Simulation summary

crystal, symmetry, case, functional, result
Mg₄Pt₂SrY, Amm2, +2% [100] uniaxial strain, r2SCAN, maximum distance from Y to its first-shell neighbors 3.492 Å; ⟨ε⊥⟩ -0.588 %
BiCu₂O₂Se₂Y, Cmm2, -, r2SCAN, maximum distance from Y to its first-shell neighbors 2.279 Å
Y6AsP4Bi, C2/m, +1.6% uniaxial strain along [001], r2SCAN, maximum distance from Y to its first-shell neighbors 3.042 Å; ⟨ε⊥⟩ -0.378 %
Y3Ir, Cmcm, at 2 GPa, r2SCAN, maximum distance from Y to its first-shell neighbors 2.890 Å; volumetric change -3.249 %
GaO₆Y₃, Cmc2₁, +2.4% [100] uniaxial strain, HSE06, maximum distance from Y to its first-shell neighbors 2.573 Å; ⟨ε⊥⟩ -0.531 %
YAgSSe, P21, at 6 GPa, HSE06, maximum distance from Y to its first-shell neighbors 2.819 Å; volumetric change -8.011 %
AlPt₆Y₂, C2/m, +0.75% (001) biaxial strain, r2SCAN, maximum distance from Y to its first-shell neighbors 3.665 Å; strain perpendicular to the (001) plane -0.772 %